Computed values

According to ωB97M-V//ωB97X-D3(BJ), the gas-phase dissociation B2Br4 → BBr2BBr + Br (parent molecule: diboron tetrabromide) (remark: not checked against measurements) has a bond dissociation energy at 0 K of 3.82 eV.

At the B2GP-PLYP-D3(BJ)//ωB97X-D3(BJ) level, gas-phase OsO2Cl2 fragmenting into OsOCl2 and atomic oxygen (remark: not checked against measurements) shows a bond dissociation energy at 0 K of 4.94 eV.

According to ωB97M-V//ωB97X-D3(BJ), the loss of SH from AsCl2(SH) to give AsCl2 in the gas phase (remark: not checked against measurements) has a bond dissociation energy at 0 K of 2.46 eV.

According to B2GP-PLYP-D3(BJ)//ωB97X-D3(BJ), gas-phase ZrCl2(NH2)2 fragmenting into ZrCl(NH2)2 and atomic chlorine (remark: not checked against measurements) has a bond dissociation energy at 0 K of 5.13 eV.

At the PBE0-D3(BJ)//ωB97X-D3(BJ) level, the gas-phase dissociation CH2=CMeCOOMe → CH3OCO + CH3CCH2 (parent molecule: methyl methacrylate) (remark: not checked against measurements) shows a bond dissociation energy at 0 K of 4.23 eV.

At the CCSD(T)//ωB97X-D3(BJ) level, the removal of one hydrogen atom from a free SiH2=NH molecule to leave SiH2N (parent molecule: silanimine) (remark: not checked against measurements) shows a bond dissociation energy at 0 K of 4.62 eV.

According to B2GP-PLYP-D3(BJ)//ωB97X-D3(BJ), the gas-phase dissociation EtPO3H2 → CH3CH2P(O)OH + OH (parent molecule: ethylphosphonic acid) (remark: not checked against measurements) has a bond dissociation energy at 0 K of 5.03 eV.

According to PBE0-D3(BJ)//ωB97X-D3(BJ), the gas-phase dissociation MoO(OMe)2 → MoO(OMe) + OCH3 (remark: not checked against measurements; a ground state's spin is unsure) has a bond dissociation energy at 0 K of 3.57 eV.

According to ωB97M-V//ωB97X-D3(BJ), the gas-phase dissociation Mg(NEt2)(OH) → Mg(OH) + NEt2 (remark: not checked against measurements) has a bond dissociation energy at 0 K of 3.04 eV.

According to B2GP-PLYP-D3(BJ)//ωB97X-D3(BJ), the gas-phase dissociation SnF2(NH2)2 → SnF(NH2)2 + F (remark: not checked against measurements) has a bond dissociation energy at 0 K of 4.83 eV.

At the ωB97M-V//ωB97X-D3(BJ) level, the gas-phase dissociation IrMe(CO)2 → Ir(CO)2 + CH3 (remark: not checked against measurements) shows a bond dissociation energy at 0 K of 2.24 eV.

At the CCSD(T)//ωB97X-D3(BJ) level, gas-phase ZrFCl fragmenting into ZrF and atomic chlorine (remark: not checked against measurements; a ground state's spin is unsure) shows a bond dissociation energy at 0 K of 5.00 eV.

According to B2GP-PLYP-D3(BJ)//ωB97X-D3(BJ), gas-phase ReI4 fragmenting into ReI3 and atomic iodine (remark: not checked against measurements) has a bond dissociation energy at 0 K of 2.55 eV.

At the CCSD(T)//ωB97X-D3(BJ) level, gas-phase OCH2CF3 fragmenting into CF3CHO and atomic hydrogen (parent molecule: 2,2,2-trifluoroethoxyl radical) (remark: not checked against measurements) shows a bond dissociation energy at 0 K of 0.97 eV.

At the PBE0-D3(BJ)//ωB97X-D3(BJ) level, the gas-phase dissociation GeMe2(vinyl) → GeMe(vinyl) + CH3 (remark: not checked against measurements) shows a bond dissociation energy at 0 K of 2.07 eV.

According to PBE0-D3(BJ)//ωB97X-D3(BJ), gas-phase ZrCl(NH2)3 fragmenting into Zr(NH2)3 and atomic chlorine (remark: not checked against measurements) has a bond dissociation energy at 0 K of 5.16 eV.